First-principles data

compound & system & method & remark & average initial-state O 1s core-level binding energy shift relative to the same atoms in the defect-free structure [eV] \\
\hline
amorphous InGaZnO4 generated with a cooling rate of 270 K/ps & 13 non-hydroxyl O atoms (those within 4 Å of the defect) at interstitial H (charge -1; as a hydroxyl; nearest metals Ga at 2.5 Å, In at 2.7 Å, Zn at 3.0 Å, In at 3.4 Å and In at 3.5 Å) & r2SCAN meta-GGA & not checked against measurements; a learned potential made the glass; it may ionize in a larger cell; metals trap two of the electrons, and in HSE06 such forms are almost never as stable as charge +1; without the cell's charged background, about 0.2 eV higher per unit of positive charge & -0.02 \\